Calculated properties

1. Ti4Mo3Al9 [P4/mmm], neutral Mo vacancy (site 2 of 2), 32-atom cell: rSCAN density of states within about 0.4 eV of the Fermi level 0.615 states/eV per atom
2. 1T-VSe2 [P-3m1]: rVV10 density of states within about 0.4 eV of the Fermi level 0.710 states/eV per atom, spin polarisation near the Fermi level 27.02 %, largest spin moment on one atom 0.832 μB
3. Ga2BAs2Sb [Imm2]: PET-MAD-S 1.6 (machine-learned potential) shear modulus (Hill average) 55.76 GPa, Young's modulus (Hill average) 134.2 GPa, Poisson's ratio (Hill average) 0.204, Vickers hardness (empirical estimate) 8.419 GPa, longitudinal speed of sound in a polycrystal 5.194 km/s, transverse speed of sound in a polycrystal 3.168 km/s
4. ZrTi2Sn2S10 [C2/m]: rVV10 energy of formation -1.1 eV per atom
5. Ba2TaAs3 [Cmcm], neutral point defect Cu_i, 24-atom cell: DFT (r2SCAN) density of states within about 0.4 eV of the Fermi level 0.243 states/eV per atom
6. Ca2MgS3 [P-3m1]: hybrid DFT (HSE06) energy of formation -2.1 eV per atom
7. In5N2AsSb2 [Cm]: PET-MAD-S 1.6 (machine-learned potential) volume 24 Å³ per atom
8. Fe3Pt4Ni2 [C2/m]: SevenNet-0 (machine-learned potential) bulk modulus 197 GPa
9. In4PAsSb2 [Amm2]: r2SCANh calculated band gap 0.4 eV
10. MgCdZn2Te4 [Pm], neutral point defect V_Zn (site 1 of 2), 32-atom cell: r2SCAN+D4 (remark: doubtful: the moment doesn't fit the electron count, so bands are partly filled on this k-mesh) net spin moment of the cell 1 μB, largest spin moment on one atom 0.126 μB
11. KGeO6I [P312], neutral point defect I_Ge, 54-atom cell: GAM (remark: doubtful: the moment doesn't fit the electron count, so bands are partly filled on this k-mesh) calculated widest gap near the Fermi level 1.646 eV, calculated gap between filled and empty levels 0.000 eV
12. La2Pd5Zn2 [P4/mmm], neutral point defect Zn_i, 36-atom cell: DFT (r2SCAN) largest shift of a host atom 0.820 Å